Simulation summary

ordered Cd<sub>0.25</sub>Zn<sub>0.75</sub>O [R3m] was studied in DFT (PBEsol), where its ΔE<sub>f</sub> equals -1.40 eV atom⁻¹.

Ta<sub>2</sub>O<sub>5</sub> [I4/mmm] was studied in DFT (r2SCAN) (remark: doubtful: it includes the strain energy of another functional's geometry), where its ΔE<sub>f</sub> equals -2.94 eV atom⁻¹. As measured, Ta2O5 (β, orthorhombic) has a formation enthalpy of -2047.3 kJ/mol.

Within optB86b-vdW, Fe<sub>3</sub>Co<sub>2</sub>Mn [P-3m1] (remark: doubtful: it includes the strain energy of another functional's geometry) is found to have a ΔE<sub>f</sub> of 0.05 eV atom⁻¹.

GdCuSb [P6<sub>3</sub>/mmc] was studied in PET-OMat-S (machine-learned potential), where its ΔE<sub>f</sub> equals -0.72 eV atom⁻¹.

Within DFT (PBE), FeB-type TiSi (remark: doubtful: it includes the strain energy of another functional's geometry) is found to have a ΔE<sub>f</sub> of -0.77 eV atom⁻¹. Experimentally, TiSi (Pnma) has a formation enthalpy of -159 kJ/mol.

Within DFT (LDA), InBSb<sub>2</sub> [P-4m2] is found to have a ΔE<sub>f</sub> of 0.39 eV atom⁻¹.

Within PET-OMat-S (machine-learned potential), Ta<sub>2</sub>Ti<sub>3</sub>Si [P6<sub>3</sub>/mmc] (remark: doubtful: it relaxed to a cell whose proportions differ from the given one's by over 8%) is found to have a ΔE<sub>f</sub> of -0.17 eV atom⁻¹.

Within MACE-MPA-0 (machine-learned potential), SnPb<sub>3</sub>Ge<sub>4</sub> [Pmm2] is found to have a ΔE<sub>f</sub> of 0.20 eV atom⁻¹.